Calculated properties

crystal, space group, case, lab value, functional, remark, result
monoclinic Cd2Zn3Se3Te2, "Cm, monoclinic", "Bi incorporated on the Se sublattice (BiSe) (next to 4 Zn), site fraction 1/9", -, PBEsol, -, lattice parameter along the a axis 7.368 Å; b 4.258 Å; c 17.61 Å; average bond length at the dopant site (4 nearest neighbors) 2.665 Å; relative variation of the volume per atom 1.710 %
rhombohedral GeTiO3, "R-3, rhombohedral", -, -, MACE-MPA-0 (machine-learned potential), doubtful: it includes the strain energy of another functional's geometry, heat of formation -2.42 eV/atom
3R-MoSe2, -, "nanosheet, 2-layer stack", -, rVV10, doubtful, CBM depth below vacuum 4.10 eV
tetragonal LaAsO4, "I41/amd, tetragonal", -, "LaAsO4 (P21/c): formation enthalpy -1556.9 kJ/mol, or -2.6894 eV/atom (298 K)", r2SCAN, doubtful: it includes the strain energy of another functional's geometry, heat of formation -2.63 eV/atom
monoclinic YScSi2O7, "C2, monoclinic", "Ga incorporated on the Si sublattice (GaSi), site fraction 1/6", -, r2SCAN, -, substitution energy E_sub 5.88 eV
HfSSe, -, sheet, -, PBEsol, doubtful, CBM depth below vacuum 5.74 eV
rutile NiF2, P42/mnm, -, "a = 4.65, c = 3.08 Å (rutile), density 4.72 g/cm³ (pycnometry in benzene)", PBEsol, doubtful, lattice parameter along the a axis 4.567 Å; c 3.065 Å; density 5.024 g/cm³; average nearest-neighbour interatomic distance 1.950 Å; shortest interatomic distance 1.950 Å
(010) orthorhombic TiNbB2 surface, "Amm2, orthorhombic", film thickness 8.2 Å, -, r2SCAN+rVV10+SOC, -, work function Φ 4.03 eV
KO3Cl phase II, -, -, "KO3Cl (P21/m): formation enthalpy -95.1 kcal/mol (single crystal, 298 K)", LAK, doubtful: it includes the strain energy of another functional's geometry, heat of formation -0.88 eV/atom
(111) L12 MgAg3 surface, "Pm-3m, cubic", film thickness 7.1 Å, -, WC, -, electronic density of states near the Fermi level (within about 0.2 eV) 0.433 states/eV per atom
WTe2, -, nanosheet, -, PBE, -, computed maximum gap around the Fermi energy 1.234 eV; computed energy gap between occupied and unoccupied states 1.234 eV
HfNb3S8, P-3m1, "sheet, 1 layer", -, PBE, -, computed electronic band gap 0.00 eV
TiPt2PdSi4, Pm, "Sb substituting for Si (site 1 of 4), 12.5% Sb", -, LDA, -, electronic density of states near the Fermi level (within about 0.4 eV) 0.530 states/eV per atom
InSbSe3, R3m, -, -, PET-OMAD-S+D3(BJ) (machine-learned potential), -, C44 21.55 GPa
WMoS2Se2, P3m1, "Sb substituting for Se (next to 3 W), 1 in 8", -, LDA, doubtful, total magnetization of the cell 0.000 Bohr magnetons; largest local magnetic moment (spin contribution) 0.000 Bohr magnetons
InGaS2, -, nanosheet, -, PBEsol, doubtful, CBM depth below vacuum 4.55 eV
tetragonal Ni2MnFe, "P4/mmm, tetragonal", -, -, MEAM (force field), doubtful: it relaxed to a cell whose proportions differ from the given one's by over 8%, bulk modulus B0 170 GPa
hexagonal NbReSi, "P-62m, hexagonal", "Ge incorporated on the Si sublattice (GeSi) (6-fold site), 16.7% Ge substitution", -, SCAN, -, electronic density of states near the Fermi level (within about 0.4 eV) 0.567 states/eV per atom
trigonal TaNbC2, "P-3m1, trigonal", -, -, PBEsol, -, lattice parameter along the a axis 3.120 Å; c 10.66 Å
monoclinic Ti2Nb5, "C2/m, monoclinic", -, -, PBE, -, electronic density of states near the Fermi level (within about 0.2 eV) 1.573 states/eV per atom
PdAs2, I4/mmm, -, -, PBE, -, electronic density of states near the Fermi level (within about 0.4 eV) 0.401 states/eV per atom
(11-20) trigonal Zn2SSe surface, "P3m1, trigonal", film thickness 5.8 Å, -, HSE06@PBE, -, computed minimum vertical band gap 3.613 eV
cubic Ba2GaTaO6, "Fm-3m, cubic", -, -, r2SCAN, -, lattice parameter along the a axis 8.071 Å
Zn4TeSe3, P-43m, -, -, PET-MAD-S 1.6 (machine-learned potential), -, polycrystalline shear modulus in the Voigt-Reuss-Hill approximation 28.13 GPa; Hill-averaged Young's modulus 72.29 GPa; highest Γ-point phonon frequency of the simulation cell 202.8 1/cm; ΔH_mix relative to ZnTe (F-43m) and ZnSe (F-43m) 17.43 meV/atom
HfZr3O8, Amm2, "N substituting for O (site 2 of 6), 12.5% N", -, PBEsol, -, lattice parameter along the a axis 3.415 Å; b 7.717 Å; c 10.29 Å; average bond length at the dopant site (10 nearest neighbors) 2.540 Å; relative variation of the volume per atom 2.541 %
(001) fcc La surface, "Fm-3m, cubic", film thickness 5.1 Å, -, PBEsol, -, average nearest-neighbour interatomic distance 3.548 Å; film thickness (nucleus to nucleus) 2.443 Å; shortest interatomic distance 3.548 Å
hexagonal TaSe2, "P63/mmc, hexagonal", "P incorporated on the Se sublattice (PSe), site fraction 1/16", -, LDA, doubtful: it includes the strain energy of another functional's geometry, substitution energy E_sub 1.29 eV
(100) orthorhombic ZrTiO4 surface, "Pmn21, orthorhombic", film thickness 7.8 Å, -, PBE, -, CBM depth below vacuum 3.49 eV
tetragonal CaZrPt6, "P4/mmm, tetragonal", "Sc incorporated on the Zr sublattice (ScZr), site fraction 1/4", -, PBE, -, lattice parameter along the a axis 4.068 Å; c 8.132 Å; average bond length at the dopant site (12 nearest neighbors) 2.840 Å; relative variation of the volume per atom -0.354 %
orthorhombic WMoTe4, "Pmn21, orthorhombic", "nanosheet, thickness 1 layer", -, r2SCAN+D3(BJ), -, heat of formation -0.11 eV/atom
monoclinic H2CdGeO4, "Pm, monoclinic", "neutral H vacancy (VH) (site 2 of 2), cell size N_atoms = 32", -, PBEsol, -, average outward displacement of the defect's nearest neighbors 0.109 Å; max. displacement of host atoms 0.196 Å
Y2ZnCu, Fm-3m, -, -, PET-MAD-S 1.6 (machine-learned potential), -, ΔH_mix relative to YZn (Pm-3m) and YCu (Pm-3m) -7.655 meV/atom